Computed values

At the optB88-vdW//rev-vdW-DF2 level, C₂H₂ on the Al/Co-terminated (110) surface of CoAl at an initial Al(CH₃) coverage of 7.7 nm⁻² (0.91 nm² cell) (remark: the same calculation in rev-vdW-DF2 missed its lab check on clean surfaces) shows an adsorption energy E_ads (negative = bound) of -1.57 eV and a ΔΔE_ads vs. clean surface (positive = weaker binding) of 1.34 eV.

According to CCSD(T) with measured sublimation enthalpies, the reaction Ir(hfac)(CO)2(g) + 15/4 O2(g) → Ir(s) + 5/2 CF2O(g) + 9/2 CO2(g) + HF(g) (hfac: hexafluoroacetylacetonate) has a Δ_rH(298 K) of -17.04 eV.